First-principles data

Crystal, Space group, Theory, ρ [g cm⁻³], E_hull (compound itself excluded from the hull) [meV/atom], Atomization energy per atom [eV atom⁻¹]
ThNF, R-3m, r2SCAN meta-GGA, 9.34, -121, 7.00